crystal & case & theory & remark & QCC C_Q for In-115 [MHz] & EFG asymmetry parameter η \\
\hline
InGaZnO4 quenched into the amorphous state at 3 K ps⁻¹ & In atom (bonded to 6 O; 3.97 Å from the defect) at an O vacancy (charge 0; the missing O was bonded to 1 In, 1 Ga and 2 Zn; nearest metals Ga at 1.5 Å, Zn at 1.5 Å, In at 2.2 Å, Zn at 2.5 Å and Zn at 3.6 Å) & r²SCAN & such values missed their lab check, which had only other elements; a learned potential made the glass & -298 & 0.47 \\